Computed values

- Sc2Te5O13 in P-1, at 600 K: r2SCAN+rVV10 median MFP of heat-carrying phonons 14 nm, median v_g of heat-carrying phonons 2.4 km s⁻¹, τ_median of heat-conducting phonons 5.1 ps
- MgAl2Se4 in R-3m, at 600 kelvin: r2SCAN+rVV10 median MFP of heat-carrying phonons 19 nm, median v_g of heat-carrying phonons 2.2 km s⁻¹, τ_median of heat-conducting phonons 7.3 ps
- CuAlTeSe in I212121, at 600 K: r2SCAN median MFP of heat-carrying phonons 59 nm, median v_g of heat-carrying phonons 2.2 km s⁻¹, τ_median of heat-conducting phonons 21 ps
- Pt2IrO6 in C2/m, at 600 kelvin: r2SCAN+rVV10 median MFP of heat-carrying phonons 58 nm, median v_g of heat-carrying phonons 3.9 km s⁻¹, τ_median of heat-conducting phonons 14 ps
- La3NS3 in Pnma, at 300 K: r2SCAN median MFP of heat-carrying phonons 15 nm, median v_g of heat-carrying phonons 1.9 km s⁻¹, τ_median of heat-conducting phonons 8.2 ps
- Y3ScO6 in Ia-3, at 600 K: r2SCAN median MFP of heat-carrying phonons 31 nm, median v_g of heat-carrying phonons 3.5 km s⁻¹, τ_median of heat-conducting phonons 8.2 ps
- MgFeRhO4 in P4122, at 300 K: r2SCAN+U median MFP of heat-carrying phonons 170 nm, median v_g of heat-carrying phonons 3.5 km s⁻¹, τ_median of heat-conducting phonons 41 ps
- GdCuO2 in P63/mmc, at 600 kelvin: r2SCAN median MFP of heat-carrying phonons 57 nm, median v_g of heat-carrying phonons 2.8 km s⁻¹, τ_median of heat-conducting phonons 18 ps
- Ti4ON3 in Pm-3m, at 600 kelvin: r2SCAN median MFP of heat-carrying phonons 71 nm, median v_g of heat-carrying phonons 4.7 km s⁻¹, τ_median of heat-conducting phonons 17 ps
- ordered Mg0.2Cd0.8S in I-4, at 300 kelvin: r2SCAN+rVV10 median MFP of heat-carrying phonons 190 nm, median v_g of heat-carrying phonons 2.2 km s⁻¹, τ_median of heat-conducting phonons 80 ps
- Ni2Mn3O8 in C2/m, at 600 kelvin: r2SCAN+U median MFP of heat-carrying phonons 42 nm, median v_g of heat-carrying phonons 4.0 km s⁻¹, τ_median of heat-conducting phonons 9.4 ps
- PtP2O6F2 in P-3, at 600 kelvin: r2SCAN+rVV10 median MFP of heat-carrying phonons 22 nm, median v_g of heat-carrying phonons 3.1 km s⁻¹, τ_median of heat-conducting phonons 7.3 ps
- NaNiIO6 in P312, at 300 kelvin: r2SCAN median MFP of heat-carrying phonons 39 nm, median v_g of heat-carrying phonons 3.5 km s⁻¹, τ_median of heat-conducting phonons 12 ps
- BaLa2S4 in I-42d, at 600 kelvin: r2SCAN+rVV10 median MFP of heat-carrying phonons 14 nm, median v_g of heat-carrying phonons 2.3 km s⁻¹, τ_median of heat-conducting phonons 5.2 ps
- AuP in Imma, at 600 K: r2SCAN median MFP of heat-carrying phonons 23 nm, median v_g of heat-carrying phonons 2.1 km s⁻¹, τ_median of heat-conducting phonons 14 ps
- Ag4SnP10 in R3m, at 300 kelvin: r2SCAN median MFP of heat-carrying phonons 53 nm, median v_g of heat-carrying phonons 2.3 km s⁻¹, τ_median of heat-conducting phonons 17 ps
- NiVO4 in C2/m, at 600 kelvin: r2SCAN+U median MFP of heat-carrying phonons 19 nm, median v_g of heat-carrying phonons 3.6 km s⁻¹, τ_median of heat-conducting phonons 4.8 ps
- MnGa2Te3S in P1, at 300 kelvin: r2SCAN+rVV10 median MFP of heat-carrying phonons 88 nm, median v_g of heat-carrying phonons 1.8 km s⁻¹, τ_median of heat-conducting phonons 43 ps
- Al2(Se2O5)(SeO3)2 in Pc, at 300 K: r2SCAN median MFP of heat-carrying phonons 69 nm, median v_g of heat-carrying phonons 2.8 km s⁻¹, τ_median of heat-conducting phonons 20 ps
- AgV2O6 in P-1, at 300 kelvin: r2SCAN median MFP of heat-carrying phonons 10 nm, median v_g of heat-carrying phonons 2.9 km s⁻¹, τ_median of heat-conducting phonons 4.1 ps
- ordered Mg0.25Zn0.75Te in I-42m, at 300 kelvin: r2SCAN+rVV10 median MFP of heat-carrying phonons 400 nm, median v_g of heat-carrying phonons 2.0 km s⁻¹, τ_median of heat-conducting phonons 210 ps
- ZrSnO4 in I-4m2, at 300 K: r2SCAN median MFP of heat-carrying phonons 47 nm, median v_g of heat-carrying phonons 3.3 km s⁻¹, τ_median of heat-conducting phonons 13 ps
- Sr6ZrO8 in Fm-3m, at 300 kelvin: r2SCAN median MFP of heat-carrying phonons 49 nm, median v_g of heat-carrying phonons 3.3 km s⁻¹, τ_median of heat-conducting phonons 15 ps
- CoSi3P3 in P21, at 300 kelvin: r2SCAN median MFP of heat-carrying phonons 160 nm, median v_g of heat-carrying phonons 4.5 km s⁻¹, τ_median of heat-conducting phonons 30 ps
- Ba2CuO2Se in P4/mmm, at 600 kelvin: r2SCAN median MFP of heat-carrying phonons 6.6 nm, median v_g of heat-carrying phonons 2.2 km s⁻¹, τ_median of heat-conducting phonons 3.1 ps
- CsHoS2 in R-3m, at 300 kelvin: r2SCAN+rVV10 median MFP of heat-carrying phonons 28 nm, median v_g of heat-carrying phonons 1.9 km s⁻¹, τ_median of heat-conducting phonons 13 ps
- NiAs-type AlP in P63/mmc, at 300 K: r2SCAN median MFP of heat-carrying phonons 9.0 nm, median v_g of heat-carrying phonons 4.1 km s⁻¹, τ_median of heat-conducting phonons 2.1 ps
- BaSn3S6 in P21/m, at 300 kelvin: r2SCAN+rVV10 median MFP of heat-carrying phonons 27 nm, median v_g of heat-carrying phonons 2.1 km s⁻¹, τ_median of heat-conducting phonons 12 ps
- CoMn2SiO4 in Cm, at 300 kelvin: r2SCAN+U median MFP of heat-carrying phonons 17 nm, median v_g of heat-carrying phonons 2.8 km s⁻¹, τ_median of heat-conducting phonons 5.6 ps
- CaGa2O4 in Pna21, at 600 kelvin: r2SCAN median MFP of heat-carrying phonons 9.3 nm, median v_g of heat-carrying phonons 2.5 km s⁻¹, τ_median of heat-conducting phonons 3.0 ps
- Hf2TeS6 in C2/m, at 300 kelvin: r2SCAN+rVV10 median MFP of heat-carrying phonons 43 nm, median v_g of heat-carrying phonons 2.7 km s⁻¹, τ_median of heat-conducting phonons 18 ps
- YBiTe3 in R3m, at 600 kelvin: r2SCAN+rVV10 median MFP of heat-carrying phonons 17 nm, median v_g of heat-carrying phonons 1.4 km s⁻¹, τ_median of heat-conducting phonons 12 ps